formula; symmetry; case; method; result
YSc₂Rh₃; P4/mmm, #123; -; MS-B86bl; V/N 17.9 Å3/atom
CsKZrF6; P312; -3% biaxial strain in the (10-10) plane; DFT-LDA; "strain energy 2.426 meV atom⁻¹; average in-plane stress (tensile positive) -0.623 GPa"
RhZn₂Al; I4̄m2, #119; -; HSE; bulk modulus K 144 GPa
TiPdCuGa; F-43m; -; r²SCAN; "density 8.431 g/cm3; mean nearest-neighbour distance 2.640 Å; unit cell dimension a 6.096 Å; average Cu-site bond length (8 nearest neighbors) 2.640 Å"